DFT (PBE) gives the (010) surface of SnGeSiN4 in P21/m (6.3 Å film) an electron affinity (EA) of 5.27 eV.

DFT (PBE) predicts that the neutral N interstitial (N(i)) in tetragonal Al4In in I4/mmm (25-atom supercell) has a largest atomic shift in the host crystal of 0.204 Å.

GW (G₀W₀@PBE) predicts that orthorhombic GeO4Si in Pmn21 has a computed band-gap energy of 5.38 eV.

DFT (r2SCAN) gives the (0 1 0) face of orthorhombic NiPtSi2 in Pmn21 (10.8 Å thick film) a density of states within about 0.2 eV of the Fermi energy of 0.300 states/eV per atom.

DFT (PBE) predicts that cubic spinel cadmium indium oxide (remark: doubtful) has a hole effective mass (harmonic mean over directions) of 3.443 m0.

PET-MAD-S 1.6 (machine-learned potential) predicts that HfZrTiN3 in Imm2 has a formation enthalpy of -1.94 eV atom⁻¹.

DFT (PBEsol) gives a thin film exposing the (010) face of B2FeNi (film thickness ~9 Å, plane indexed on the ordered lattice, Pd replacing the outermost Fe atoms) an E_vac − E_F of 5.22 eV.

DFT (PBEsol) gives triclinic GeS6Se2Sn3 in P1 an average high-frequency dielectric constant of 6.422 and a zero-frequency electronic refractive index (directional average) of 2.534.

DFT (PBEsol) gives a neutral C vacancy (site 2 of 3) in Nb2Si3C5 in Cm (30-atom cell, from the pure elements) an E_f of 0.36 eV.

PET-MAD-S 1.6 (machine-learned potential) gives the (11-20) face of rhombohedral CNVW in R3m (4.6 Å thick film) an E_surf of 2.71 J/m2.

PBE+D3(BJ) predicts that a 2D sheet of monoclinic S2Se2TiW in Cm (number of layers: 2) has an E_vac − E_F of 5.75 eV.

DFT (PBE) predicts that a sheet of NbSTe in R3m (2 layers) has a computed band-gap energy of 0.00 eV.

DFT (LDA) predicts that monoclinic GeN2OSi in Cc has a computed direct gap E_g,dir of 3.829 eV.

PBE+D3 predicts that monoclinic Al7As2InP2Sb4 in Cm has a CBM effective mass of 0.19 m0.

DFT (PBE) predicts that monoclinic Ge2SSnTe2 in Cm (remark: doubtful) has a hole effective mass (harmonic mean over directions) of 0.168 m0.

DFT (PBE) predicts that the (1 0 0) face of tetragonal Ga2Zr3 in P4/mbm (7.4 Å thick film) has a density of states within about 0.2 eV of the Fermi energy of 1.472 states/eV per atom.